{"formula": "monoclinic Sc2InN3", "sg": "No. 12", "case": "+0.8% biaxial strain in the (001) plane", "xc": "DFT (LDA)", "first-shell Sc bond distance (max.) [Å]": 2.260, "perpendicular strain ε⊥ along the (001) normal [%]": -0.543}
{"formula": "InScO3", "sg": "C2/m", "case": "+2% biaxial strain in the (010) plane", "xc": "DFT (PBE)", "first-shell Sc bond distance (max.) [Å]": 2.311, "perpendicular strain ε⊥ along the (010) normal [%]": -1.225}
{"formula": "monoclinic ScNbNi2", "sg": "No. 6", "case": "+1.2% uniaxial strain along [100]", "xc": "DFT (PBEsol)", "first-shell Sc bond distance (max.) [Å]": 2.678, "average strain perpendicular to the loading direction [%]": -0.398}
{"formula": "ScTaO4", "sg": "Cmc21", "case": "+1.5% uniaxial strain along [010]", "xc": "DFT (r2SCAN)", "first-shell Sc bond distance (max.) [Å]": 2.519, "average strain perpendicular to the loading direction [%]": -0.405}
{"formula": "ScHO2", "sg": "Cmc21", "case": "at 4 GPa", "xc": "r²SCAN+D3(BJ)", "first-shell Sc bond distance (max.) [Å]": 2.146, "dilatation ΔV/V [%]": -4.321}
{"formula": "orthorhombic ScPb2TaO6", "sg": "No. 25", "case": "+1% uniaxial strain along [001]", "xc": "DFT (PBE)", "first-shell Sc bond distance (max.) [Å]": 2.317, "average strain perpendicular to the loading direction [%]": -0.240}
{"formula": "LuScTa2O8", "sg": "P2", "case": "-0.75% biaxial strain in the (001) plane", "xc": "DFT (PBEsol)", "first-shell Sc bond distance (max.) [Å]": 2.169, "perpendicular strain ε⊥ along the (001) normal [%]": 0.587}
{"formula": "monoclinic Sc3AlN4", "sg": "No. 6", "case": "+2% uniaxial strain along [100]", "xc": "DFT (PBE)", "first-shell Sc bond distance (max.) [Å]": 2.423, "average strain perpendicular to the loading direction [%]": -0.555}
{"formula": "ScGaAl2N4", "sg": "Pm", "case": "-0.8% biaxial strain in the (001) plane", "xc": "DFT (PBE)", "first-shell Sc bond distance (max.) [Å]": 2.141, "perpendicular strain ε⊥ along the (001) normal [%]": 0.640}
{"formula": "monoclinic YScSi2O7", "sg": "No. 5", "case": "+1.2% biaxial strain in the (001) plane", "xc": "DFT (r2SCAN)", "first-shell Sc bond distance (max.) [Å]": 2.142, "perpendicular strain ε⊥ along the (001) normal [%]": -1.266}
{"formula": "orthorhombic GeSc2SeTe3", "sg": "No. 44", "xc": "DFT (PBEsol)", "first-shell Sc bond distance (max.) [Å]": 2.949}
{"formula": "orthorhombic ScZrGa2", "sg": "No. 47", "case": "+2% biaxial strain in the (001) plane", "xc": "DFT (PBEsol)", "first-shell Sc bond distance (max.) [Å]": 3.105, "perpendicular strain ε⊥ along the (001) normal [%]": -2.132}
{"formula": "ScTi3C4", "sg": "Cmmm", "case": "+1.5% biaxial strain in the (010) plane", "xc": "DFT (PBEsol)", "first-shell Sc bond distance (max.) [Å]": 2.270, "perpendicular strain ε⊥ along the (010) normal [%]": -0.666}
{"formula": "orthorhombic ScNbSn4", "sg": "No. 22", "xc": "DFT (PBEsol)", "first-shell Sc bond distance (max.) [Å]": 3.191}
{"formula": "monoclinic CsSc3Au2Te6", "sg": "No. 12", "case": "+0.75% uniaxial strain along [010]", "xc": "DFT (LDA)", "first-shell Sc bond distance (max.) [Å]": 2.947, "average strain perpendicular to the loading direction [%]": -0.171}
{"formula": "monoclinic Sc2Au2O3Se3", "sg": "No. 5", "case": "-1% uniaxial strain along [100]", "xc": "DFT (PBEsol)", "first-shell Sc bond distance (max.) [Å]": 1.942, "average strain perpendicular to the loading direction [%]": 0.532}
{"formula": "orthorhombic scandium sesquiselenide", "sg": "No. 62", "case": "-2% biaxial strain in the (100) plane", "xc": "DFT (r2SCAN)", "first-shell Sc bond distance (max.) [Å]": 2.880, "perpendicular strain ε⊥ along the (100) normal [%]": 1.568}
{"formula": "orthorhombic GaSc3N4", "sg": "No. 25", "case": "at 2 GPa", "xc": "DFT (PBE)", "first-shell Sc bond distance (max.) [Å]": 2.251, "dilatation ΔV/V [%]": -1.218}
{"formula": "monoclinic Sc5AlN6", "sg": "No. 12", "case": "+0.8% biaxial strain in the (001) plane", "xc": "DFT (PBE)", "first-shell Sc bond distance (max.) [Å]": 2.285, "perpendicular strain ε⊥ along the (001) normal [%]": -0.524}
{"formula": "ScNbH2", "sg": "Pmmm", "case": "+3.6% biaxial strain in the (100) plane", "xc": "DFT (PBE)", "first-shell Sc bond distance (max.) [Å]": 2.065, "perpendicular strain ε⊥ along the (100) normal [%]": -1.751}
{"formula": "monoclinic YSc2GaN4", "sg": "No. 8", "case": "at 12 GPa", "xc": "DFT (PBEsol)", "first-shell Sc bond distance (max.) [Å]": 2.310, "dilatation ΔV/V [%]": -5.757}